F at the Σ13(510)[001] symmetric tilt GB in bcc Mo, with 1.32 solute atoms per square nanometre | DFT-PBEsol (remark: the same calculation in r2SCAN missed its lab check) | most negative segregation energy among the sites, from the most stable site in bulk Mo (negative = attractive) -2.81 eV